First-principles data

Task: estimate the r²SCAN result for a neutral hafnium vacancy defect (site 4 of 4) in Hf$_{8}$CN$_{7}$ (P2/m, monoclinic) (simulation box of 32 atoms).
Answer: mean outward NN displacement Δr around the defect 0.102 Å and maximum host-atom displacement Δr$_{max}$ 0.122 Å

Task: estimate the r²SCAN result for neutral Ir_Al (8-fold site) in rhombohedral Ru2IrNiAl4 (#166) (32-atom supercell).
Answer: mean outward NN displacement Δr around the defect 0.032 Å and maximum host-atom displacement Δr$_{max}$ 0.066 Å

Q: What does GGA-PBEsol give for a neutral Yb-on-Mn antisite in Yb2MnS4 (Fd-3m) (28-atom cell)?
A: The mean outward NN displacement Δr around the defect is 0.229 Å and the maximum host-atom displacement Δr$_{max}$ is 0.233 Å.

Q: What does r²SCAN give for a neutral silver vacancy defect (site 1 of 2) in Ag$_{3}$BiSe$_{4}$ (Pmn2$_{1}$, orthorhombic) (simulation box of 32 atoms)?
A: The mean outward NN displacement Δr around the defect is -0.331 Å and the maximum host-atom displacement Δr$_{max}$ is 1.030 Å.

Task: estimate the r²SCAN result for a neutral indium-on-rhodium antisite defect in RhIn$_{2}$ (I4/mcm, tetragonal) (simulation box of 24 atoms).
Answer: mean outward NN displacement Δr around the defect 0.129 Å and maximum host-atom displacement Δr$_{max}$ 0.329 Å

Task: estimate the r²SCAN result for a neutral silicon vacancy defect in ordered Ge$_{0.8}$Si$_{0.2}$ (I4$_{1}$/amd, tetragonal) (simulation box of 50 atoms).
Answer: mean outward NN displacement Δr around the defect -0.194 Å and maximum host-atom displacement Δr$_{max}$ 0.207 Å

Task: estimate the r²SCAN result for a neutral antimony vacancy defect (next to 3 Al and 1 Ga) in Ga$_{3}$AlP$_{2}$Sb$_{2}$ (P3m1, trigonal) (simulation box of 32 atoms).
Answer: mean outward NN displacement Δr around the defect -0.180 Å and maximum host-atom displacement Δr$_{max}$ 0.446 Å

Q: What does r²SCAN give for a neutral germanium vacancy defect (next to 4 Sn) in ordered Sn$_{0.5}$Ge$_{0.5}$ (P$\bar{4}$m2, tetragonal) (simulation box of 32 atoms)?
A: The mean outward NN displacement Δr around the defect is -0.533 Å and the maximum host-atom displacement Δr$_{max}$ is 0.556 Å.

Task: estimate the r²SCAN result for a neutral Sn vacancy (6-fold site) in Sn3O4 (Pbam) (42-atom cell).
Answer: mean outward NN displacement Δr around the defect 0.405 Å and maximum host-atom displacement Δr$_{max}$ 0.713 Å

Q: What does r²SCAN give for a neutral boron-on-gallium antisite defect (site 1 of 2) in GaBP$_{2}$ (P3m1, trigonal) (simulation box of 32 atoms)?
A: The mean outward NN displacement Δr around the defect is -0.225 Å and the maximum host-atom displacement Δr$_{max}$ is 0.231 Å.

Task: estimate the r²SCAN result for a neutral arsenic-on-gallium antisite defect (site 2 of 2) in In$_{6}$Ga$_{2}$As$_{7}$Sb (Cm, monoclinic) (simulation box of 48 atoms).
Answer: mean outward NN displacement Δr around the defect 0.117 Å and maximum host-atom displacement Δr$_{max}$ 0.189 Å

Q: What does r²SCAN give for a neutral scandium-on-palladium antisite defect (next to 4 Ga, 3 Mg and 1 Sc) in MgScPd$_{4}$Ga$_{2}$ (R$\bar{3}$m, rhombohedral) (simulation box of 32 atoms)?
A: The mean outward NN displacement Δr around the defect is 0.137 Å and the maximum host-atom displacement Δr$_{max}$ is 0.222 Å.

Q: What does r²SCAN give for a neutral gold-on-zinc antisite defect in Au$_{2}$Zn$_{2}$In (I4/mmm, tetragonal) (simulation box of 25 atoms)?
A: The mean outward NN displacement Δr around the defect is 0.082 Å and the maximum host-atom displacement Δr$_{max}$ is 0.215 Å.

Q: What does r2SCAN+D3(BJ) give for a neutral platinum vacancy defect in HfPtS$_{2}$Se$_{2}$ (P3m1, trigonal) (simulation box of 24 atoms)?
A: The mean outward NN displacement Δr around the defect is -0.131 Å and the maximum host-atom displacement Δr$_{max}$ is 0.856 Å.

Q: What does r²SCAN give for a neutral sulfur vacancy defect in TiSn$_{3}$S$_{6}$Se$_{2}$ (R$\bar{3}$m, rhombohedral) (simulation box of 24 atoms)?
A: The mean outward NN displacement Δr around the defect is 0.171 Å and the maximum host-atom displacement Δr$_{max}$ is 0.527 Å.

Task: estimate the GGA-PBEsol result for a neutral iron vacancy defect (site 1 of 2) in LuFe$_{2}$ (P6$_{3}$/mmc, hexagonal) (simulation box of 36 atoms).
Answer: mean outward NN displacement Δr around the defect 0.038 Å and maximum host-atom displacement Δr$_{max}$ 0.045 Å